Relaxed structures from a DFT study of a Ga vacancy near the interface of SiO2 on GaN(1-100)

They can include metastable forms and reference structures, such as a clean host or a free molecule. Learned potentials proposed many of the starting structures, and made any amorphous part.

A periodic cell (Ga79H4N80O70Si35, charge +3), relaxed in r2SCAN:
268
Lattice="12.7344 0 0 0 10.3688 0 -0.7418 0.9081 25.2844" pbc="T T T"
N 10.945 4.701 0.424
Ga 10.95 2.731 0.584
N 4.603 4.834 0.642
Ga 10.97 7.942 0.622
Ga 1.425 8.052 0.592
N 10.896 9.891 0.646
N 1.498 10.037 0.61
Ga 1.444 2.8 0.688
N 7.75 4.604 0.697
N 1.448 4.755 0.705
Ga 7.781 8.02 0.657
Ga 4.63 2.88 0.796
Ga 4.581 8.067 0.784
N 4.65 10.014 0.83
Ga 7.774 2.696 0.926
N 7.734 9.983 0.898
Ga 12.556 0.25 1.479
Ga 9.379 5.364 1.511
Ga 12.519 5.437 1.452
N 12.557 2.202 1.598
Ga 6.213 5.423 1.619
Ga 3.029 5.492 1.596
N 9.377 7.312 1.612
N 12.582 7.381 1.597
Ga 9.386 0.211 1.7
Ga 3.017 0.289 1.677
N 3.017 2.241 1.708
N 9.447 2.153 1.718
N 2.953 7.426 1.694
N 6.194 7.366 1.665
Ga 6.185 0.263 1.815
N 6.151 2.198 1.826
Ga 12.553 2.832 3.425
N 9.412 4.778 3.409
N 12.586 4.801 3.412
Ga 9.386 7.977 3.432
Ga 12.54 8.036 3.401
N 12.569 9.994 3.39
Ga 9.42 2.823 3.498
Ga 3.009 2.853 3.51
N 3.044 4.812 3.515
N 6.21 4.798 3.483
Ga 6.224 7.995 3.467
Ga 2.974 8.052 3.49
N 9.387 9.929 3.52
N 2.995 10.003 3.516
Ga 6.215 2.85 3.579
N 6.175 9.939 3.611
Ga 10.987 5.438 4.338
Ga 1.434 5.502 4.277
Ga 7.809 0.224 4.435
Ga 10.989 0.238 4.369
Ga 1.382 0.264 4.385
Ga 4.578 0.274 4.429
N 7.824 2.18 4.439
N 11.004 2.192 4.416
N 1.402 2.259 4.448
Ga 7.832 5.418 4.356
N 4.565 7.345 4.422
N 1.384 7.402 4.42
N 7.797 7.364 4.411
N 10.987 7.384 4.393
N 4.593 2.224 4.461
Ga 4.65 5.388 4.461
Ga 4.793 8.085 6.117
Ga 7.824 2.827 6.247
Ga 10.975 2.826 6.231
Ga 4.649 2.921 6.24
N 7.8 4.78 6.203
N 10.98 4.791 6.203
Ga 1.288 7.979 6.229
Ga 7.804 8.003 6.236
Ga 10.932 8.041 6.217
N 1.401 9.928 6.238
N 10.973 9.986 6.226
Ga 1.439 2.837 6.289
N 4.567 9.953 6.266
N 7.775 9.954 6.272
N 1.594 4.952 6.571
Ga 6.126 5.346 7.029
N 3.045 2.206 7.112
N 6.205 2.208 7.148
Ga 6.189 0.259 7.161
N -0.163 2.224 7.168
N 9.395 2.2 7.185
Ga 9.357 5.426 7.156
N 6.146 7.324 7.157
N 9.374 7.375 7.164
N 12.493 7.404 7.237
Ga -0.192 10.614 7.17
Ga 2.977 10.594 7.152
Ga 9.38 10.614 7.164
Ga 12.408 5.487 7.252
N 2.642 6.893 7.379
N 2.412 5.596 7.489
N 2.795 4.946 8.664
Ga 2.935 2.822 8.908
N 6.11 4.796 8.903
Ga -0.253 2.835 9.01
Ga 6.159 2.84 8.981
Ga 9.332 2.838 9.027
N 9.322 4.79 8.988
N 12.449 4.799 9.031
Ga 6.135 8.032 8.999
Ga 9.351 8.032 8.999
N 2.935 9.923 8.961
N -0.221 9.999 9.003
N 6.13 9.977 8.967
N 9.343 9.982 8.99
Ga -0.232 8.067 9.097
Ga 2.907 7.997 9.172
N 1.378 2.207 9.841
N 4.525 2.219 9.822
Ga 4.565 5.501 9.808
N 7.735 7.366 9.846
N 7.721 2.221 9.939
Ga 7.731 5.417 9.909
Ga 4.534 10.596 9.897
Ga 7.728 10.633 9.882
Ga 10.919 10.625 9.941
N 10.915 2.213 9.957
Ga 10.85 5.429 10.005
Ga 1.204 5.515 9.994
N 4.535 7.411 9.966
N 10.921 7.38 9.97
Ga 1.366 10.587 9.953
N 1.338 7.42 10.12
Ga 4.523 2.851 11.65
N 4.487 4.814 11.574
Ga 1.362 2.863 11.655
N 1.338 4.825 11.722
Ga 7.749 8.043 11.65
N 4.506 9.975 11.705
N 7.701 9.986 11.667
N 10.926 9.964 11.743
Ga 7.688 2.843 11.814
Ga 10.916 2.857 11.813
N 7.744 4.786 11.756
N 10.869 4.804 11.827
Ga 10.928 8.017 11.812
N 1.368 9.951 11.767
Ga 4.548 8.049 11.881
Ga 1.385 8.046 12.118
N 2.938 2.23 12.514
N -0.178 2.158 12.612
N 9.305 2.159 12.65
Ga 6.102 5.392 12.603
N 6.216 7.336 12.591
Ga 9.296 10.595 12.616
N 6.059 2.15 12.688
Ga 2.961 5.435 12.653
N 9.286 7.428 12.655
Ga -0.23 10.562 12.722
Ga 2.949 10.629 12.738
Ga 6.115 10.557 12.665
Ga -0.26 5.378 12.797
Ga 9.29 5.451 12.833
N -0.272 7.324 12.929
N 3.069 7.379 13.109
H 9.321 2.435 13.636
O 5.913 4.423 14.112
O 2.88 4.455 14.132
Si 2.887 2.868 14.17
O 6.048 9.528 14.164
O 9.115 9.782 14.199
H 2.898 10.257 14.203
Si 0.023 2.755 14.267
Si 5.739 2.847 14.312
O -0.192 4.339 14.269
Si 6.338 7.959 14.26
Si 9.182 8.188 14.277
O -0.218 9.607 14.274
O 9.425 5.024 14.583
Si 12.127 8.079 14.558
O 1.503 2.293 14.773
O 4.265 2.347 14.81
O 5.18 7.055 14.925
Si 3.61 7.477 14.937
O 7.793 7.593 14.887
O 10.574 7.766 14.946
O 11.633 1.902 15.038
O 6.699 2.179 15.378
O 3.682 8.918 15.699
O 0.142 7.367 15.777
O 2.825 6.433 15.867
Si 9.337 4.702 16.171
O 7.872 4.141 16.522
Si 11.341 2.268 16.595
O 10.355 3.514 16.563
Si 7.255 2.692 16.816
O 8.225 1.461 17.122
O 0.015 2.7 17.241
O 9.625 5.875 17.234
Si 3.891 9.171 17.319
O 10.748 1.006 17.396
Si 0.088 7.59 17.408
Si 2.77 6.408 17.514
O 0.409 9.167 17.565
O 2.794 10.306 17.672
O 6.248 2.918 18.035
O 1.228 6.58 17.961
O 3.616 7.709 17.977
O 5.292 9.625 18.011
Si 9.331 1.054 18.189
O 3.417 5.091 18.178
O 11.461 7.314 18.203
Si 1.429 9.997 18.494
Si 10.109 6.536 18.627
Si 0.411 2.508 18.801
O 9.008 10.001 18.798
O 0.79 0.97 19.073
O 1.62 3.476 19.109
O 8.917 7.488 19.145
O 9.382 2.218 19.316
O 4.127 2.778 19.382
Si 3.09 4.004 19.35
Si 5.716 2.546 19.509
Si 5.632 9.842 19.615
O 11.912 2.94 19.727
O 1.814 9.008 19.689
Si 8.542 8.881 19.848
O 6.046 1.015 19.856
O 10.437 5.583 19.92
O 6.932 8.969 20.073
Si 10.572 2.38 20.408
O 4.306 9.546 20.523
O 6.376 3.438 20.705
O 3.138 4.644 20.827
Si 2.909 8.764 20.831
O 3.277 7.212 20.902
O 10.888 0.902 20.954
O 8.167 5.342 21.161
O 5.479 5.845 21.224
O 9.43 9.075 21.215
Si 9.765 5.063 21.306
O 10.066 3.478 21.478
Si 6.687 4.798 21.514
Si 3.877 5.878 21.512
O 12.073 8.976 21.775
Si 10.721 9.894 21.775
O 2.079 9.142 22.161
O 10.365 5.743 22.698
Si 0.595 9.28 22.783
O 3.505 5.788 23.109
O 0.328 10.869 23.129
O 6.7 4.686 23.152
O 10.556 10.397 23.308
O 2.658 0.884 23.849
O 8.254 11.049 23.829
O 5.46 11.069 23.892
O 8.304 6.606 23.974
Si 9.914 6.459 24.076
Si 1.125 1.291 24.248
Si 6.923 5.851 24.232
O 5.655 6.832 24.17
O 0.563 8.422 24.163
Si 9.794 1.035 24.265
O 10.158 2.596 24.369
O 0.828 2.856 24.382
Si 4.059 6.622 24.352
O 10.493 7.909 24.37
H 7.081 8.734 24.437
Si 6.897 1.176 24.528
Si 4.061 1.304 24.486
O 4.102 2.898 24.547
O 3.473 8.091 24.533
O 6.986 2.748 24.652
H 0.75 6.007 25.022

A periodic cell (Ga79H4N80O70Si35, charge +4, net moment 1 μB), relaxed in r2SCAN:
268
Lattice="12.7344 0 0 0 10.3688 0 -0.7418 0.9081 25.2844" pbc="T T T"
N 10.867 4.7 0.403
Ga 10.883 2.728 0.56
Ga 1.376 2.785 0.644
N 1.36 4.741 0.613
N 4.564 4.845 0.605
Ga 10.924 7.943 0.615
Ga 1.368 8.052 0.576
N 10.834 9.889 0.627
N 1.445 10.03 0.581
N 7.711 4.608 0.678
Ga 7.732 8.032 0.714
Ga 4.575 2.884 0.764
Ga 4.531 8.075 0.773
N 4.605 10.018 0.81
Ga 7.717 2.697 0.915
N 7.679 9.986 0.885
Ga 12.447 5.425 1.415
Ga 12.499 0.237 1.459
N 12.489 2.184 1.548
Ga 9.33 5.357 1.523
Ga 2.924 5.491 1.476
Ga 6.185 5.43 1.571
N 9.331 7.31 1.61
N 12.534 7.373 1.57
Ga 9.34 0.216 1.697
Ga 2.965 0.287 1.652
N 2.965 2.238 1.659
N 9.384 2.157 1.712
N 2.905 7.422 1.661
N 6.144 7.373 1.677
Ga 6.126 0.28 1.807
N 6.091 2.217 1.822
N 12.467 4.781 3.308
Ga 12.477 2.815 3.376
N 2.925 4.802 3.383
N 9.313 4.779 3.416
Ga 9.342 7.98 3.448
Ga 12.497 8.011 3.39
N 12.502 9.968 3.353
Ga 2.933 2.836 3.469
Ga 9.352 2.824 3.5
N 6.138 4.805 3.484
Ga 6.177 8.038 3.499
Ga 2.894 8.059 3.469
N 9.331 9.933 3.511
N 2.954 9.998 3.485
Ga 6.138 2.846 3.594
N 6.132 9.971 3.599
Ga 4.511 5.569 4.004
Ga 1.32 0.238 4.336
N 1.329 2.19 4.345
Ga 1.304 5.445 4.255
Ga 10.921 5.417 4.323
Ga 7.763 0.24 4.442
Ga 10.945 0.226 4.363
Ga 4.523 0.252 4.44
N 7.753 2.2 4.449
N 10.941 2.183 4.402
Ga 7.756 5.442 4.39
N 1.335 7.375 4.39
N 4.524 7.396 4.413
N 7.748 7.38 4.42
N 10.94 7.366 4.38
N 4.512 2.248 4.473
N 1.129 4.693 6.043
Ga 1.32 2.759 6.186
Ga 10.914 2.825 6.224
N 7.714 4.792 6.239
N 10.911 4.785 6.191
Ga 1.305 7.998 6.21
Ga 10.927 8.014 6.217
N 1.325 9.945 6.186
N 10.931 9.963 6.215
Ga 4.48 2.683 6.317
Ga 7.751 2.831 6.268
Ga 4.582 8.008 6.256
Ga 7.769 8.027 6.253
N 4.552 9.959 6.263
N 7.751 9.972 6.274
N 2.87 2.065 7.107
Ga 2.908 10.501 7.144
N 6.143 2.211 7.186
N 9.336 2.204 7.189
N 12.487 2.182 7.159
N 4.382 4.538 7.243
Ga 9.35 5.428 7.165
Ga 12.473 5.451 7.155
N 6.152 7.383 7.19
N 9.354 7.375 7.167
N 12.51 7.381 7.209
N 2.938 7.626 7.218
Ga 6.158 10.603 7.173
Ga 9.357 10.615 7.164
Ga 12.499 10.598 7.153
Ga 6.274 5.477 7.312
N 3.755 4.553 8.318
Ga 2.974 2.678 8.898
Ga -0.225 2.818 8.982
Ga 6.229 2.835 9.036
Ga 9.363 2.832 9.035
N -0.201 4.789 8.983
N 9.398 4.785 9.003
Ga 9.387 8.033 9.002
Ga -0.2 8.061 9.047
Ga 6.184 8.051 9.039
N -0.196 9.99 8.999
N 2.964 9.968 9.013
N 6.166 9.984 8.996
N 9.371 9.982 8.995
N 6.343 4.794 9.099
Ga 2.971 8.027 9.128
N 1.394 2.212 9.855
N 4.582 2.199 9.854
Ga 4.752 5.502 9.907
N 7.794 7.377 9.89
Ga 4.577 10.591 9.927
Ga 7.77 10.627 9.908
Ga 10.949 10.621 9.94
N 7.778 2.208 9.984
N 10.953 2.211 9.959
Ga 7.882 5.429 10.03
Ga 10.911 5.425 9.989
N 4.577 7.407 9.997
N 10.973 7.374 9.969
Ga 1.381 10.582 9.961
Ga 1.064 5.595 10.102
N 1.395 7.434 10.104
N 4.555 4.807 11.646
Ga 4.565 2.847 11.675
Ga 1.39 2.864 11.66
N 1.382 4.829 11.746
Ga 7.798 8.049 11.689
N 4.55 9.969 11.741
N 7.741 9.988 11.697
N 10.963 9.96 11.746
Ga 10.955 2.856 11.81
N 10.935 4.807 11.827
Ga 10.971 8.015 11.812
N 1.399 9.95 11.786
Ga 7.741 2.837 11.858
N 7.828 4.78 11.857
Ga 4.596 8.041 11.9
Ga 1.431 8.049 12.131
N 2.966 2.23 12.524
N -0.145 2.158 12.622
N 6.262 7.335 12.63
Ga 9.343 10.593 12.635
N 6.097 2.152 12.72
N 9.361 2.154 12.675
Ga 3.014 5.435 12.678
Ga 6.172 5.387 12.68
N 9.342 7.429 12.682
Ga -0.203 10.564 12.731
Ga 2.985 10.636 12.726
Ga 6.162 10.56 12.698
Ga -0.228 5.38 12.848
Ga 9.369 5.453 12.875
N -0.227 7.325 12.944
N 3.11 7.38 13.122
H 9.396 2.427 13.661
Si 2.904 2.862 14.185
O 2.883 4.448 14.15
O 5.941 4.416 14.18
O 6.092 9.537 14.2
O 9.162 9.786 14.222
H 2.934 10.25 14.212
Si 0.049 2.741 14.28
Si 5.759 2.837 14.344
O -0.153 4.329 14.303
Si 6.382 7.968 14.294
Si 9.229 8.192 14.301
O -0.177 9.614 14.286
O 9.543 5.018 14.618
Si 12.167 8.087 14.571
O 1.526 2.268 14.783
O 4.279 2.336 14.824
Si 3.638 7.482 14.937
O 7.839 7.593 14.912
O 11.648 1.897 15.047
O 5.213 7.076 14.963
O 10.62 7.771 14.974
O 6.696 2.144 15.414
O 3.682 8.94 15.682
O 0.184 7.375 15.789
O 2.845 6.443 15.865
Si 9.402 4.68 16.194
O 7.926 4.107 16.478
Si 11.383 2.241 16.614
O 10.416 3.504 16.625
Si 7.303 2.669 16.821
O 8.279 1.44 17.1
O 0.07 2.654 17.244
O 9.633 5.853 17.268
Si 3.89 9.195 17.305
O 10.792 0.978 17.415
Si 0.101 7.59 17.417
Si 2.786 6.417 17.509
O 0.395 9.174 17.586
O 2.779 10.319 17.655
O 1.248 6.59 17.972
O 3.623 7.732 17.964
O 5.283 9.655 18.006
O 6.341 2.928 18.07
Si 9.364 1.028 18.187
O 3.438 5.104 18.172
O 11.472 7.3 18.205
Si 1.428 10.006 18.496
Si 10.125 6.526 18.652
Si 0.438 2.505 18.815
O 9.019 9.977 18.786
O 0.815 0.97 19.118
O 1.639 3.484 19.114
O 8.925 7.47 19.163
O 9.396 2.195 19.314
O 4.154 2.772 19.32
Si 3.119 3.999 19.329
Si 5.739 2.543 19.512
Si 5.632 9.844 19.61
O 11.922 2.94 19.717
O 1.828 9.001 19.677
Si 8.535 8.87 19.84
O 6.052 1.01 19.868
O 10.458 5.579 19.945
O 6.924 8.955 20.05
Si 10.587 2.371 20.402
O 4.311 9.537 20.526
O 6.354 3.431 20.731
O 3.19 4.617 20.814
Si 2.92 8.748 20.819
O 10.907 0.889 20.941
O 3.272 7.195 20.882
O 8.172 5.315 21.16
O 5.5 5.867 21.212
O 9.401 9.083 21.216
Si 9.769 5.044 21.315
O 10.081 3.461 21.478
Si 6.687 4.798 21.514
Si 3.898 5.87 21.491
O 12.038 8.947 21.767
Si 10.7 9.89 21.766
O 2.055 9.119 22.138
O 10.339 5.729 22.714
Si 0.565 9.258 22.759
O 3.515 5.791 23.084
O 0.296 10.843 23.098
O 6.677 4.7 23.156
O 10.52 10.403 23.296
O 2.614 0.879 23.826
O 8.196 11.025 23.812
O 8.261 6.655 23.95
O 5.412 11.053 23.872
Si 9.869 6.465 24.072
O 0.55 8.399 24.139
Si 1.078 1.279 24.223
Si 6.897 5.876 24.219
O 5.639 6.876 24.166
Si 9.736 1.029 24.25
O 10.068 2.595 24.344
O 0.771 2.841 24.338
Si 4.038 6.64 24.327
O 10.464 7.913 24.36
Si 6.842 1.168 24.509
Si 4.016 1.299 24.464
O 4.074 2.893 24.522
O 3.446 8.107 24.507
H 7.066 8.743 24.465
O 6.935 2.74 24.64
H 0.634 5.974 24.924

A periodic cell (Ga79H4N80O70Si35, net moment 1 μB), relaxed in r2SCAN:
268
Lattice="12.7344 0 0 0 10.3688 0 -0.7418 0.9081 25.2844" pbc="T T T"
N 10.892 4.706 0.403
Ga 10.906 2.733 0.59
N 4.577 4.844 0.621
Ga 10.933 7.94 0.644
Ga 1.396 8.045 0.604
N 10.853 9.893 0.642
N 1.466 10.035 0.595
Ga 1.407 2.797 0.68
N 7.716 4.614 0.689
N 1.399 4.75 0.656
Ga 7.742 8.02 0.688
Ga 4.598 2.886 0.801
Ga 4.554 8.064 0.801
N 4.626 10.018 0.825
Ga 7.733 2.704 0.947
N 7.701 9.989 0.9
Ga 12.481 5.426 1.45
Ga 12.522 0.24 1.49
Ga 9.338 5.364 1.542
N 12.513 2.189 1.568
Ga 6.173 5.429 1.649
Ga 2.973 5.481 1.586
N 9.345 7.313 1.623
N 12.549 7.378 1.579
Ga 9.349 0.214 1.722
Ga 2.989 0.285 1.689
N 2.984 2.235 1.678
N 9.409 2.159 1.726
N 2.923 7.423 1.669
N 6.165 7.374 1.678
Ga 6.151 0.271 1.838
N 6.113 2.209 1.835
N 12.497 4.787 3.324
Ga 12.514 2.824 3.41
N 2.973 4.809 3.421
N 9.348 4.776 3.416
Ga 12.528 8.007 3.414
N 12.526 9.97 3.368
Ga 9.371 2.824 3.522
Ga 2.97 2.853 3.5
N 6.153 4.807 3.481
Ga 2.949 8.026 3.498
Ga 6.162 7.997 3.518
Ga 9.351 7.97 3.462
N 9.353 9.929 3.524
N 2.969 9.98 3.495
Ga 6.142 2.861 3.612
N 6.152 9.948 3.609
Ga 1.359 5.437 4.298
Ga 10.948 5.417 4.34
Ga 1.354 0.242 4.361
Ga 10.964 0.225 4.377
N 1.359 2.193 4.37
N 7.774 2.189 4.448
N 10.965 2.182 4.41
Ga 4.533 5.441 4.425
Ga 7.762 5.418 4.391
N 1.356 7.38 4.401
N 4.543 7.389 4.416
N 7.766 7.366 4.42
N 10.959 7.368 4.388
Ga 4.542 0.249 4.456
Ga 7.771 0.231 4.453
N 4.532 2.197 4.459
N 1.173 4.718 6.075
Ga 1.371 2.811 6.215
Ga 10.944 2.829 6.236
N 4.651 4.769 6.19
N 7.775 4.788 6.235
N 10.936 4.786 6.2
Ga 1.351 7.997 6.233
Ga 10.951 8.009 6.229
N 1.363 9.967 6.208
N 10.951 9.961 6.222
Ga 7.761 2.836 6.272
Ga 4.543 2.878 6.276
Ga 4.573 7.995 6.253
Ga 7.763 8.009 6.256
N 4.554 9.963 6.271
N 7.763 9.961 6.277
N 2.949 2.185 7.145
Ga 6.145 5.427 7.146
N 6.161 2.191 7.168
N 9.359 2.193 7.184
N 12.518 2.181 7.161
Ga 9.355 5.423 7.156
Ga 12.509 5.442 7.168
N -0.205 7.382 7.211
N 6.161 7.379 7.174
N 9.37 7.374 7.162
N 2.955 7.588 7.219
Ga -0.208 10.598 7.158
Ga 2.951 10.587 7.158
Ga 6.153 10.61 7.161
Ga 9.364 10.607 7.157
Ga -0.224 2.828 8.982
Ga 2.961 2.795 8.959
Ga 6.169 2.837 8.988
Ga 9.345 2.833 9.02
N -0.226 4.79 8.998
N 6.186 4.792 8.995
N 9.359 4.783 9
Ga 6.153 8.021 9.004
Ga 9.373 8.018 8.989
N -0.207 9.964 8.995
N 2.956 9.971 9.005
N 6.151 9.965 8.988
N 9.356 9.972 8.993
Ga -0.184 8.023 9.061
Ga 2.958 8.019 9.102
N 2.959 4.717 9.213
N 1.364 2.165 9.867
N 4.572 2.173 9.867
N 10.934 2.2 9.947
Ga 7.777 5.406 9.938
Ga 1.329 5.473 9.927
Ga 4.607 5.459 9.88
N 7.769 7.359 9.867
Ga 1.373 10.574 9.947
Ga 4.561 10.586 9.915
Ga 7.741 10.625 9.878
Ga 10.945 10.61 9.915
N 7.745 2.211 9.956
Ga 10.924 5.412 9.96
N 4.563 7.395 9.995
N 10.954 7.366 9.959
N 1.392 7.404 10.097
Ga 1.376 2.866 11.64
Ga 4.553 2.843 11.661
N 1.354 4.831 11.734
N 4.567 4.803 11.687
Ga 7.777 8.035 11.651
N 4.533 9.957 11.737
N 7.724 9.979 11.679
N 10.949 9.953 11.733
Ga 7.716 2.833 11.815
Ga 10.941 2.847 11.784
N 7.79 4.776 11.802
N 10.907 4.795 11.812
Ga 10.957 8.005 11.78
N 1.385 9.93 11.772
Ga 4.58 8.025 11.863
Ga 1.41 8.013 12.038
N 2.952 2.228 12.522
N -0.163 2.146 12.618
N 9.338 2.148 12.65
N 6.256 7.334 12.622
Ga 9.326 10.584 12.601
N 6.09 2.141 12.72
Ga 2.985 5.412 12.659
Ga 6.157 5.379 12.663
N 9.323 7.421 12.66
Ga -0.204 10.546 12.704
Ga 6.137 10.547 12.673
Ga 2.962 10.615 12.727
Ga -0.222 5.368 12.77
Ga 9.342 5.439 12.818
N -0.245 7.321 12.921
N 3.102 7.366 13.12
H 9.364 2.424 13.634
Si 2.896 2.861 14.167
O 2.885 4.449 14.162
O 5.988 4.409 14.19
O 6.096 9.539 14.198
O 9.165 9.776 14.2
H 2.889 10.284 14.204
Si 0.036 2.756 14.252
Si 5.759 2.835 14.327
O -0.192 4.338 14.27
Si 6.376 7.967 14.269
Si 9.22 8.18 14.268
O -0.225 9.614 14.281
Si 12.151 8.074 14.528
O 9.46 5.027 14.592
O 1.509 2.296 14.787
O 4.275 2.351 14.824
Si 3.634 7.476 14.902
O 7.832 7.6 14.905
O 5.214 7.077 14.959
O 10.606 7.752 14.957
O 11.647 1.916 15.055
O 6.685 2.145 15.42
O 3.683 8.916 15.691
O 0.171 7.377 15.766
O 2.855 6.442 15.864
Si 9.357 4.707 16.166
O 7.897 4.131 16.522
Si 11.365 2.287 16.6
O 10.38 3.535 16.604
Si 7.269 2.691 16.82
O 8.246 1.468 17.14
O 9.615 5.879 17.246
O 0.035 2.715 17.26
Si 3.899 9.171 17.297
O 10.777 1.027 17.418
Si 0.101 7.592 17.386
Si 2.79 6.419 17.497
O 0.403 9.173 17.57
O 2.799 10.305 17.665
O 1.247 6.593 17.952
O 3.633 7.717 17.979
O 5.294 9.636 18.003
O 6.279 2.933 18.055
Si 9.358 1.073 18.201
O 3.427 5.101 18.178
O 11.48 7.3 18.194
Si 1.437 9.996 18.487
Si 10.119 6.541 18.626
Si 0.427 2.511 18.813
O 9.032 10.021 18.813
O 0.81 0.972 19.077
O 1.636 3.479 19.121
O 8.937 7.509 19.145
O 9.4 2.24 19.325
O 4.14 2.79 19.376
Si 3.104 4.018 19.351
Si 5.729 2.554 19.516
Si 5.631 9.847 19.605
O 1.823 9.006 19.678
O 11.936 2.942 19.752
O 6.046 1.018 19.855
O 10.439 5.596 19.927
Si 8.553 8.897 19.851
O 6.938 8.977 20.053
Si 10.585 2.392 20.424
O 4.307 9.551 20.516
O 6.377 3.434 20.72
O 3.145 4.653 20.826
Si 2.91 8.765 20.829
O 10.888 0.905 20.948
O 3.291 7.216 20.881
O 8.164 5.334 21.148
O 5.479 5.842 21.215
O 9.421 9.091 21.223
Si 9.764 5.079 21.319
O 10.082 3.495 21.485
Si 6.686 4.798 21.53
Si 3.88 5.888 21.522
O 12.061 8.983 21.773
Si 10.715 9.907 21.793
O 2.067 9.136 22.147
O 10.354 5.768 22.697
Si 0.586 9.286 22.788
O 3.479 5.81 23.1
O 0.323 10.875 23.107
O 6.69 4.676 23.154
O 10.536 10.428 23.307
O 2.636 0.895 23.84
O 8.216 11.051 23.818
O 8.269 6.601 23.925
O 5.434 11.082 23.884
Si 9.874 6.468 24.091
O 5.633 6.824 24.12
Si 6.898 5.851 24.241
O 0.548 8.426 24.154
Si 9.75 1.041 24.282
Si 1.101 1.291 24.256
O 10.097 2.605 24.359
O 0.789 2.854 24.36
Si 4.042 6.633 24.361
O 10.434 7.931 24.359
Si 6.867 1.179 24.543
Si 4.036 1.31 24.499
O 4.081 2.905 24.54
O 3.482 8.115 24.514
H 7.058 8.73 24.465
O 6.963 2.752 24.665
H 0.693 5.995 24.974
